Simulation summary

Ti3AlN (Pm-3m), at 6 GPa
functional: DFT-LDA
theoretical bandgap energy: 0.0 eV

hexagonal Ge1 Pt4 V1 (P-6m2), (0001) biaxial strain, ε∥ = +2.4%, ε⊥ = 0
functional: DFT-LDA
theoretical bandgap energy: 0.0 eV